First-principles data

compound & symmetry & functional & mean interband ε2 from 800 to 2500 nm \\
\hline
La6GeAs3P2 & #12 & r2SCAN+rVV10 & 12 \\
RbCuScSe3 & #11 & r2SCAN+rVV10 & 4.3 \\